Simulation summary

According to SCAN+rVV10, orthorhombic black phosphorus (-1.5% strain applied along the [100] axis) has a strain energy Es of 2.790 meV/atom and a σ (uniaxial, tension positive) of -3.022 GPa.